Simulation summary

Q: What does DFT-r2SCAN give for a neutral native Ge interstitial (Ge_{i}) in Ir3PtGe4 (Pm, No. 6) (periodic cell with 32 atoms)?
A: The near-Fermi-level density of states (DOS, window half-width ≈ 0.4 eV) is 0.178 states/eV per atom.

Task: estimate the SevenNet-l3i5 (machine-learned potential) result for the (11-20) surface of MoAlN2 (P3m1) (9.0 Å film).
Answer: specific surface energy 1.25 J/m2

Task: estimate the DFT-PBEsol result for Y substituting for Zr (site 1 of 2) in Hf4Zr3Ti (Pmn21) (1 in 12).
Answer: near-Fermi-level density of states (DOS, window half-width ≈ 0.4 eV) 1.070 states/eV per atom

When undoped AlN (2H, P63mc) is measured, the band gap is 6.2 eV (direct).
Task: estimate the DFT-HSE06 result for Se substituting for Al (Se_{Al}) in B1 aluminium nitride (1/27 substitution).
Answer: calculated widest gap in the density of states around E_F 3.426 eV, calculated gap between the highest occupied and lowest unoccupied levels 0.000 eV, net spin magnetic moment per cell 1 Bohr magnetons and largest local magnetic moment (spin contribution) 0.426 Bohr magnetons

Q: What does optB88-vdW give for Cd substituting for Ag (Cd_{Ag}) (next to 2 Ag, 4 Cu, 2 In and 3 Sn) in Ag3Cu2InSn2 (Pm, No. 6) (1/12 substitution) (remark: doubtful: it includes the strain energy of another functional's geometry)?
A: The substitutional energy is 0.09 eV.

Q: What does optB86b-vdW give for Zn substituting for Fe (Zn_{Fe}) in FeMnAl2 (P4/mmm, No. 123) (1/8 substitution)?
A: The near-Fermi-level density of states (DOS, window half-width ≈ 0.4 eV) is 0.837 states/eV per atom and the spin polarisation in the vicinity of the Fermi level is -24.07 %.

Q: What does rev-vdW-DF2 give for W substituting for vanadium (W_{V}) in corundum-type divanadium trioxide (1/16 substitution)?
A: The near-Fermi-level density of states (DOS, window half-width ≈ 0.4 eV) is 0.708 states/eV per atom, the spin polarisation in the vicinity of the Fermi level is 46.45 %, the net spin magnetic moment per cell is 19.62 Bohr magnetons and the largest local magnetic moment (spin contribution) is 1.555 Bohr magnetons.

Task: estimate the SCAN+rVV10 result for K2TaNbO6 (Fm-3m).
Answer: E_f -2.94 eV/atom

Q: What does DFT-PBEsol give for Sb substituting for P (Sb_{P}) (3-fold site) in BaP3 (C2/m, No. 12) (1/24 substitution)?
A: The substitutional energy is 0.75 eV.

Task: estimate the PET-OMat-S (machine-learned potential) result for Cd substituting for Ca (Cd_{Ca}) (site 3 of 3) in 5H-CaAlSi (P-6m2, No. 187) (1/15 substitution).
Answer: substitutional energy 1.98 eV

Task: estimate the DFT-HSE06 result for Zr2GaB (R-3m).
Answer: near-Fermi-level density of states (DOS, window half-width ≈ 0.4 eV) 0.406 states/eV per atom

Q: What does optB88-vdW give for Y2BiO2 (Fmmm, No. 69) (remark: doubtful)?
A: The near-Fermi-level density of states (DOS, window half-width ≈ 0.4 eV) is 0.142 states/eV per atom.